Calculated properties

* YCrO3 (Pnma): r²SCAN+U (remark: with a line 97% as strong at 406 cm⁻¹) frequency of the most intense IR-active mode 466 cm^-1
* ordered BeTe0.6Se0.4 (C2), (22-3) slab: r²SCAN+rVV10 surface energy σ 0.61 J/m²
* Ca5Ga2As6 (Pbam), temperature: 300, grain: 30: r²SCAN+rVV10 κ_L along c at 300 K (r2SCAN-BTE) 4.11 W/mK
* Gd4O4Se3 (Amm2): HSE06 birefringence Δn (λ = 193 nm, HSE06 bands) 1.420, HSE06 refractive index at 193 nm 2.49
* tantalum tetraiodide (TaI4) (C2/m), (112) slab: r²SCAN+rVV10 (remark: may be polar) surface energy σ 0.28 J/m²
* BaTi2O5 (Pnma), gap: HSE06, wavelength: 589, thickness: 500: r²SCAN with independent particles and HSE06's gap, at long wavelengths independent-particle refractive index in the long-wavelength limit 2.042, independent-particle birefringence Δn in the long-wavelength limit 0.104
* BaCu3Ge2 (C2/m): r²SCAN bulk modulus 55 GPa
* NaC6O3N3H15Br (P31c): the Bethe-Salpeter equation (on r²SCAN's bands) Bethe-Salpeter binding energy E_b of the first singlet exciton 1.041 eV, ΔE_ST 167.9 meV, oscillator strength of the first bright exciton along its strongest polarization direction 0.8 per nm³, total oscillator strength f_tot of the first bright exciton 0.55 per nm³, energy spacing from the lowest singlet exciton (S_1) to the first nondark one 0.000 meV, splitting between the lowest singlet and the lowest bright exciton 0.000 meV
* RuGa2 (Fddd): DD-r²SCANH with spin-orbit coupling E_g^dir − E_g (DD-r2SCANH) 0.87 eV
* sodium metasilicate (Na2SiO3) (Cmc21): HSE06 calculated band gap 5.84 eV
* AuScO2 (gold scandium oxide) (P63/mmc): r²SCAN E_f -2.43 eV/atom
* Rb4V2O7 (rubidium vanadium oxide) (C2/m): r²SCAN+U calculated Kane energy at the minimum direct band gap 0.45 eV, calculated blueshift of the optical absorption onset from the electronic band gap 0.04 eV, birefringence value (Δn) at λ = 589 nm 0.120, index of refraction n for 589 nm light 1.89
* Zr4Ta2C5 (zirconium tantalum carbide) (C2/m): r²SCAN intrinsic coherence length ξ_0 from r²SCAN 5105 nm, r2SCAN London penetration depth λ_L in the clean limit 61 nm, r2SCAN product λ⟨ω²⟩ of EPC constant and mean square phonon frequency 793 meV², logarithmic moment ω_log of the Eliashberg spectral function at the r2SCAN level 34.9 meV
* ZnIn2SnN4 (zinc indium tin nitride) (I-42m): HSE06 calculated minimum vertical gap between the valence and conduction bands 0.80 eV
* rock-salt scandium bismuthide: r²SCAN+rVV10 fully quasi-harmonic mean linear thermal expansivity at T = 300 K computed with r2SCAN 12.5 ×10⁻⁶ K⁻¹, fraction of the positive contribution to thermal expansion canceled by modes with negative Grüneisen parameters at 300 K (dispersion-corrected r2SCAN) 0.00 %, thermal pressure coefficient αK_T in the Dulong–Petit limit (r2SCAN with dispersion) 2.35 MPa/K
* Sb2Te2S (R-3m), element: Sb: r²SCAN+rVV10, harmonic lowest Γ-point optical phonon frequency (r2SCAN, negative if imaginary) 42 cm^-1, highest Γ-point phonon frequency without LO-TO splitting (r2SCAN) 208 cm^-1, minimum r2SCAN phonon frequency at cell-doubling zone-boundary points (negative if imaginary) 16 cm^-1, frequency of the leading phonon instability in r²SCAN (negative, 0 if no mode is unstable) 0 cm^-1, highest lattice vibrational frequency from the r2SCAN meta-GGA 235 cm^-1, r2SCAN phonon frequency averaged over all modes 105 cm^-1
* MnNiSi2 (manganese nickel silicide) (P21): r²SCAN+DMFT at 600 K with a fixed double counting, paramagnetic, with an assumed rate for phonons ρ_DMFT(600 K) 227 μΩ-cm
* Fe3Ni12Zn intermetallic (Im-3m): r²SCAN net magnetization 1.07 μ_B/atom
* InGa2P3 (indium gallium phosphide) (Cc): DD-RSH-CAM with spin-orbit coupling calculated band gap 2.24 eV
* GdFeO3-type BiRhO3, (001) slab: r²SCAN+rVV10 surface energy σ 1.35 J/m²
* Ca6RhPt intermetallic (P-31c): r²SCAN intraband plasma energy at the r2SCAN level 2.38 eV, r2SCAN resistivity of a square wire of width 8 nm at 300 K 68.8 μΩ-cm, r2SCAN electron-phonon resistivity at 77 K in the Ziman approximation 5.25 μΩ-cm, electron momentum relaxation time at 300 K (Drude model) 32.3 fs, temperature coefficient of resistivity (TCR) due to electron-phonon scattering at 300 K, calculated with r2SCAN 0.349 % per K, resistivity anisotropy ρ_max/ρ_min (r2SCAN) 1.11
* In2GeTe6 (C2/c): r²SCAN+rVV10 (remark: without LO-TO splitting) highest phonon wavenumber at q = 0 (without LO–TO splitting) 239 cm^-1
* Hf3PtN (hafnium platinum nitride) (Cmcm), (131) slab: r²SCAN surface energy σ 2.16 J/m²
* neodymium disulfide (NdS2) (P21/c), (10-2) slab: r²SCAN+rVV10 surface energy σ 0.88 J/m²